Calculated properties

When incoming H atom adsorbed on Mo(110) with 11.6 C per nm² already on the surface (surface cell area 1.12 nm²) is calculated with optB88-vdW//rev-vdW-DF2 (remark: the same calculation in rev-vdW-DF2 missed its lab check on clean surfaces; the surface itself rearranges; the layer has a lower arrangement that the search missed; the search may have missed a lower arrangement of the layer; may include a further rebuilding of the surface), the ΔE_form, H2(g) reference is -0.59 eV and the weakening of adsorption relative to the clean surface (positive if weaker) is 0.09 eV.
We ran r²SCAN+rVV10//rev-vdW-DF2 on Ru(cyclo[C(C(CH3)2)CHCHC(CH3)CHCH])(chd) adsorbed on Ru(0001) (chd: 1,3-cyclohexadiene) (remark: the same calculation in rev-vdW-DF2 missed its lab check; a bond is so stretched that an adsorbate may be little more than its pieces; some starts fell apart, so it may be short-lived) and found that its reaction energy of formation from solid ruthenium, gaseous CH4 and gaseous H2 is 13.78 eV.
When substitutional F at the O site in low-density amorphous InGaZnO4 (ρ = 5.24 g/cm³) (O site, pre-defect bonds 1.81/1.86 Å to Ga and 2.00 Å to Zn, E_F = E_C, vs. ½F2 and ½O2) is calculated with r2SCAN (remark: a learned potential made the glass; not checked against measurements; one site in one model), the formation energy of the defect in the +1 charge state is -1.22 eV and the formation energy of the defect in the -1 charge state is 0.43 eV.